an interstitial O2 molecule in amorphous In-Ga-Zn oxide (In:Ga:Zn = 3:1:1) (charge 0, as a triplet O2 molecule, with O bonded to no metal, and O bonded to no metal) was studied in r2SCAN (remark: a learned potential made the glass), where its O–O bond distance equals 1.209 Å, its highest harmonic wavenumber of the defect with the host atoms frozen equals 1560 cm-1 and its mean Bader charge on those oxygen atoms equals -0.06 e.
Within r2SCAN, interstitial O in amorphous In-Ga-Zn oxide (In:Ga:Zn = 4:1:1) (charge 0, as a peroxide ion, with O bonded to In at 2.10 Å, In at 2.37 Å, and O bonded to In at 2.23 Å, In at 2.28 Å) (remark: a learned potential made the glass) is found to have an O–O bond distance of 1.487 Å, a highest harmonic wavenumber of the defect with the host atoms frozen of 871 cm-1 and a mean Bader charge on those oxygen atoms of -0.70 e.
an intact O2 molecule in the interstitial space of amorphous In–Ga–Zn oxide (In/Ga/Zn = 10/1/1) (charge -1, as a superoxide ion, with O bonded to In at 2.30 Å, and O bonded to In at 2.30 Å) was studied in r2SCAN (remark: a learned potential made the glass), where its O–O bond distance equals 1.325 Å, its highest harmonic wavenumber of the defect with the host atoms frozen equals 1177 cm-1 and its mean Bader charge on those oxygen atoms equals -0.40 e.
an intact O2 molecule in the interstitial space of amorphous In–Ga–Zn oxide (In/Ga/Zn = 1/1/4) (charge -2, as a peroxide ion, with O bonded to Zn at 2.06 Å, In at 2.21 Å, Zn at 2.29 Å, and O bonded to Zn at 1.96 Å) was studied in r2SCAN (remark: a learned potential made the glass; in a larger cell the conduction band may take its electrons), where its O–O bond distance equals 1.493 Å, its highest harmonic wavenumber of the defect with the host atoms frozen equals 834 cm-1 and its mean Bader charge on those oxygen atoms equals -0.71 e.
Within r2SCAN, O interstitial in amorphous In-Ga-Zn-O (In:Ga:Zn = 2:3:1) (charge 0, as a peroxide ion, with O bonded to In at 2.10 Å, In at 2.13 Å, and O bonded to Ga at 1.91 Å, In at 2.33 Å) (remark: a learned potential made the glass) is found to have an O–O bond distance of 1.458 Å, a highest harmonic wavenumber of the defect with the host atoms frozen of 942 cm-1 and a mean Bader charge on those oxygen atoms of -0.68 e.
Within r2SCAN, interstitial O in amorphous In-Ga-Zn oxide (In:Ga:Zn = 1:3:6) (charge 0, as a peroxide ion, with O bonded to Ga at 1.88 Å, Zn at 2.04 Å, and O bonded to Ga at 1.99 Å, Zn at 2.00 Å) (remark: a learned potential made the glass) is found to have an O–O bond distance of 1.477 Å, a highest harmonic wavenumber of the defect with the host atoms frozen of 899 cm-1 and a mean Bader charge on those oxygen atoms of -0.72 e.
low-density amorphous InGaZnO4 (5.53 g/cm³) containing one interstitial O2 molecule (charge -2, as a peroxide ion, with O bonded to Ga at 1.92 Å, In at 2.60 Å, and O bonded to Zn at 1.94 Å, Ga at 2.04 Å, In at 2.37 Å) was studied in r2SCAN (remark: a learned potential made the glass), where its O–O bond distance equals 1.537 Å, its highest harmonic wavenumber of the defect with the host atoms frozen equals 816 cm-1 and its mean Bader charge on those oxygen atoms equals -0.72 e.
the +2 charge state of the peroxide created when holes self-trap in amorphous 3:1:2 In-Ga-Zn oxide (charge +2, as a peroxide ion, with O bonded to Ga at 1.96 Å, Zn at 2.11 Å, and O bonded to Zn at 1.89 Å, Zn at 2.03 Å) was studied in r2SCAN (remark: a learned potential made the glass; the holes would rather be in the valence band), where its O–O bond distance equals 1.501 Å, its highest harmonic wavenumber of the defect with the host atoms frozen equals 831 cm-1 and its mean Bader charge on those oxygen atoms equals -0.71 e.
Within r2SCAN, the molecular O2 interstitial defect in a-Ga2O3 (charge -2, as a peroxide ion, with O bonded to Ga at 1.86 Å, and O bonded to Ga at 1.84 Å) (remark: a learned potential made the glass) is found to have an O–O bond distance of 1.485 Å, a highest harmonic wavenumber of the defect with the host atoms frozen of 895 cm-1 and a mean Bader charge on those oxygen atoms of -0.70 e.
Within r2SCAN, interstitial O in amorphous In-Ga-Zn oxide (In:Ga:Zn = 1:1:2) (charge 0, as a peroxide ion, with O bonded to Ga at 1.96 Å, Zn at 2.06 Å, and O bonded to Ga at 1.88 Å, Zn at 1.93 Å) (remark: a learned potential made the glass; the holes would rather be in the valence band) is found to have an O–O bond distance of 1.479 Å, a highest harmonic wavenumber of the defect with the host atoms frozen of 872 cm-1 and a mean Bader charge on those oxygen atoms of -0.70 e.
Within r2SCAN, interstitial O in amorphous In-Ga-Zn oxide (In:Ga:Zn = 2:1:1) (charge 0, as a peroxide ion, with O bonded to In at 2.25 Å, In at 2.38 Å, In at 2.43 Å, and O bonded to In at 2.27 Å, Ga at 2.34 Å, In at 2.47 Å) (remark: a learned potential made the glass) is found to have an O–O bond distance of 1.476 Å, a highest harmonic wavenumber of the defect with the host atoms frozen of 889 cm-1 and a mean Bader charge on those oxygen atoms of -0.72 e.
interstitial O in amorphous In-Ga-Zn oxide (In:Ga:Zn = 2:1:3) (charge 0, as a peroxide ion, with O bonded to In at 2.09 Å, In at 2.19 Å, and O bonded to In at 2.20 Å, Zn at 2.24 Å) was studied in r2SCAN (remark: a learned potential made the glass), where its O–O bond distance equals 1.485 Å, its highest harmonic wavenumber of the defect with the host atoms frozen equals 850 cm-1 and its mean Bader charge on those oxygen atoms equals -0.71 e.
interstitial O in amorphous Ga-Zn oxide (Ga:Zn = 5:1) (charge 0, as a peroxide ion, with O bonded to Ga at 1.93 Å, Ga at 1.95 Å, and O bonded to Ga at 2.02 Å, Ga at 2.04 Å) was studied in r2SCAN (remark: a learned potential made the glass), where its O–O bond distance equals 1.471 Å, its highest harmonic wavenumber of the defect with the host atoms frozen equals 870 cm-1 and its mean Bader charge on those oxygen atoms equals -0.73 e.
molecular O2 at an interstitial site in a-In-Ga-O (In:Ga atomic ratio 1:1) (charge -2, as a peroxide ion, with O bonded to Ga at 1.89 Å, and O bonded to In at 2.17 Å, In at 2.23 Å) was studied in r2SCAN (remark: a learned potential made the glass), where its O–O bond distance equals 1.490 Å, its highest harmonic wavenumber of the defect with the host atoms frozen equals 874 cm-1 and its mean Bader charge on those oxygen atoms equals -0.71 e.
an interstitial O2 molecule in amorphous In-Ga-Zn oxide (In:Ga:Zn = 3:2:1) (charge -1, as a superoxide ion, with O bonded to Ga at 2.07 Å, In at 2.37 Å, and O bonded to In at 2.53 Å) was studied in r2SCAN (remark: a learned potential made the glass), where its O–O bond distance equals 1.326 Å, its highest harmonic wavenumber of the defect with the host atoms frozen equals 1152 cm-1 and its mean Bader charge on those oxygen atoms equals -0.40 e.
Within r2SCAN, molecular O2 at an interstitial site in a-In-Zn-O (In:Zn atomic ratio 5:1) (charge -2, as a peroxide ion, with O bonded to In at 2.17 Å, In at 2.30 Å, In at 2.36 Å, and O bonded to Zn at 2.13 Å, Zn at 2.14 Å, In at 2.51 Å) (remark: a learned potential made the glass; in a larger cell the conduction band may take its electrons) is found to have an O–O bond distance of 1.475 Å, a highest harmonic wavenumber of the defect with the host atoms frozen of 850 cm-1 and a mean Bader charge on those oxygen atoms of -0.71 e.
an interstitial O2 molecule in amorphous In-Ga-Zn oxide (In:Ga:Zn = 5:1:3) (charge 0, as a triplet O2 molecule, with O bonded to Zn at 2.40 Å, In at 2.62 Å, and O bonded to no metal) was studied in r2SCAN (remark: a learned potential made the glass), where its O–O bond distance equals 1.223 Å, its highest harmonic wavenumber of the defect with the host atoms frozen equals 1426 cm-1 and its mean Bader charge on those oxygen atoms equals -0.12 e.
the +2 charge state of the peroxide created when holes self-trap in amorphous 1:4:1 In-Ga-Zn oxide (charge +2, as a peroxide ion, with O bonded to Ga at 1.98 Å, Ga at 2.08 Å, and O bonded to Ga at 1.89 Å, Zn at 1.95 Å) was studied in r2SCAN (remark: a learned potential made the glass; the holes would rather be in the valence band), where its O–O bond distance equals 1.489 Å, its highest harmonic wavenumber of the defect with the host atoms frozen equals 850 cm-1 and its mean Bader charge on those oxygen atoms equals -0.70 e.
interstitial O in non-crystalline Ga-Zn oxide of metal ratio Ga:Zn = 1:5 (charge 0, as a peroxide ion, with O bonded to Zn at 1.93 Å, Zn at 1.95 Å, and O bonded to Zn at 1.95 Å, Ga at 1.98 Å) was studied in r2SCAN (remark: a learned potential made the glass), where its O–O bond distance equals 1.491 Å, its highest harmonic wavenumber of the defect with the host atoms frozen equals 870 cm-1 and its mean Bader charge on those oxygen atoms equals -0.70 e.
Within r2SCAN, molecular O2 at an interstitial site in a-In-Ga-O (In:Ga atomic ratio 2:1) (charge 0, as a triplet O2 molecule, with O bonded to no metal, and O bonded to In at 2.62 Å) (remark: a learned potential made the glass) is found to have an O–O bond distance of 1.225 Å, a highest harmonic wavenumber of the defect with the host atoms frozen of 1435 cm-1 and a mean Bader charge on those oxygen atoms of -0.14 e.
interstitial O in amorphous In-Zn oxide (In:Zn = 2:1) (charge 0, as a peroxide ion, with O bonded to Zn at 2.08 Å, In at 2.18 Å, In at 2.44 Å, and O bonded to In at 2.26 Å, In at 2.27 Å) was studied in r2SCAN (remark: a learned potential made the glass), where its O–O bond distance equals 1.502 Å, its highest harmonic wavenumber of the defect with the host atoms frozen equals 853 cm-1 and its mean Bader charge on those oxygen atoms equals -0.73 e.
Within r2SCAN, an interstitial O2 molecule in amorphous In-Ga oxide (In:Ga = 3:1) (charge -2, as a peroxide ion, with O bonded to In at 2.14 Å, In at 2.20 Å, and O bonded to In at 2.14 Å, In at 2.31 Å) (remark: a learned potential made the glass) is found to have an O–O bond distance of 1.474 Å, a highest harmonic wavenumber of the defect with the host atoms frozen of 905 cm-1 and a mean Bader charge on those oxygen atoms of -0.70 e.
an interstitial O2 molecule in amorphous Ga-Zn oxide (Ga:Zn = 1:1) (charge 0, as a triplet O2 molecule, with O bonded to no metal, and O bonded to no metal) was studied in r2SCAN (remark: a learned potential made the glass), where its O–O bond distance equals 1.204 Å, its highest harmonic wavenumber of the defect with the host atoms frozen equals 1572 cm-1 and its mean Bader charge on those oxygen atoms equals -0.06 e.
Within r2SCAN, self-trapped holes (peroxide, charge state +2) in amorphous In-Zn-O (In:Zn = 1:5) (charge +2, as a peroxide ion, with O bonded to Zn at 2.03 Å, Zn at 2.09 Å, Zn at 2.17 Å, and O bonded to Zn at 2.03 Å, Zn at 2.11 Å, Zn at 2.19 Å) (remark: a learned potential made the glass; the holes would rather be in the valence band) is found to have an O–O bond distance of 1.502 Å, a highest harmonic wavenumber of the defect with the host atoms frozen of 804 cm-1 and a mean Bader charge on those oxygen atoms of -0.70 e.
Within r2SCAN, the +2 charge state of the peroxide created when holes self-trap in amorphous 1:2:1 In-Ga-Zn oxide (charge +2, as a peroxide ion, with O bonded to Ga at 1.91 Å, Zn at 2.07 Å, and O bonded to Zn at 2.01 Å, In at 2.20 Å) (remark: a learned potential made the glass; the holes would rather be in the valence band) is found to have an O–O bond distance of 1.480 Å, a highest harmonic wavenumber of the defect with the host atoms frozen of 876 cm-1 and a mean Bader charge on those oxygen atoms of -0.70 e.
Within r2SCAN, interstitial O in non-crystalline In-Zn oxide of metal ratio In:Zn = 1:1 (charge 0, as a peroxide ion, with O bonded to Zn at 1.96 Å, In at 2.13 Å, and O bonded to Zn at 1.92 Å, In at 2.35 Å) (remark: a learned potential made the glass) is found to have an O–O bond distance of 1.488 Å, a highest harmonic wavenumber of the defect with the host atoms frozen of 864 cm-1 and a mean Bader charge on those oxygen atoms of -0.71 e.
self-trapped holes (peroxide, charge state +2) in amorphous In-Zn-O (In:Zn = 1:3) (charge +2, as a peroxide ion, with O bonded to Zn at 1.93 Å, In at 2.23 Å, and O bonded to Zn at 2.12 Å, Zn at 2.15 Å, In at 2.21 Å) was studied in r2SCAN (remark: a learned potential made the glass; the holes would rather be in the valence band), where its O–O bond distance equals 1.501 Å, its highest harmonic wavenumber of the defect with the host atoms frozen equals 832 cm-1 and its mean Bader charge on those oxygen atoms equals -0.71 e.
Within r2SCAN, an intact O2 molecule in the interstitial space of amorphous In–Ga–Zn oxide (In/Ga/Zn = 5/1/6) (net charge 0, triplet molecular O2, not bound to a metal through either O) (remark: a learned potential made the glass) is found to have an O–O bond distance of 1.224 Å, a highest harmonic wavenumber of the defect with the host atoms frozen of 1434 cm-1 and a mean Bader charge on those oxygen atoms of -0.11 e.
Within r2SCAN, an interstitial O2 molecule in amorphous Ga-Zn oxide (Ga:Zn = 1:2) (charge -1, as a superoxide ion, with O bonded to Zn at 2.05 Å, and O bonded to Zn at 2.16 Å) (remark: a learned potential made the glass) is found to have an O–O bond distance of 1.329 Å, a highest harmonic wavenumber of the defect with the host atoms frozen of 1171 cm-1 and a mean Bader charge on those oxygen atoms of -0.38 e.
molecular O2 at an interstitial site in a-In-Zn-O (In:Zn atomic ratio 1:2) (charge 0, as a triplet O2 molecule, with O bonded to In at 2.62 Å, and O bonded to no metal) was studied in r2SCAN (remark: a learned potential made the glass), where its O–O bond distance equals 1.217 Å, its highest harmonic wavenumber of the defect with the host atoms frozen equals 1486 cm-1 and its mean Bader charge on those oxygen atoms equals -0.08 e.